Simulation summary

Q: What does PBEsol on r2SCAN+rVV10 geometries give for a vacuum-separated HfO$_{2}$ (011) slab containing 8 cation planes and constructed from the non-centrosymmetric orthorhombic structure (space group Pca2_1) (polar axis c, with 1 × (O replaced by N on the positive face and H⁺ added on the negative face) per 37 Å² cell) (remark: not checked against measurements; the bare film is only metastable)?
A: The surface charge-pair formation energy E$_{f}$ with respect to the clean film (per pair, NH$_{3}$ in, H$_{2}$O out, favorable if negative) is 0.221 eV.